Computed values

Mg2ScCu3 (P4/mmm)
functional: MACE-MPA-0 (machine-learned potential)
C44: 46.64 GPa
Poisson's ratio ν_H in the Hill approximation: 0.279
longitudinal sound speed in the polycrystalline material: 4.849 km/s
isotropic aggregate V_S: 2.685 km/s
Debye temperature (elastic): 351.8 K

BaCa2Zn (P4/mmm)
functional: MACE-MPA-0 (machine-learned potential)
C44: 11.59 GPa
Poisson's ratio ν_H in the Hill approximation: 0.251
longitudinal sound speed in the polycrystalline material: 3.302 km/s
isotropic aggregate V_S: 1.905 km/s
Debye temperature (elastic): 188.2 K

Ni2Ag3 (R-3m)
functional: EAM (force field)
C44: 34.02 GPa
Poisson's ratio ν_H in the Hill approximation: 0.356
longitudinal sound speed in the polycrystalline material: 4.201 km/s
isotropic aggregate V_S: 1.986 km/s
Debye temperature (elastic): 269.2 K

Mg3Hg3Se5Te (P3m1)
functional: DFT-PBEsol
C44: 11.88 GPa
Poisson's ratio ν_H in the Hill approximation: 0.370
longitudinal sound speed in the polycrystalline material: 3.323 km/s
isotropic aggregate V_S: 1.509 km/s
Debye temperature (elastic): 166.0 K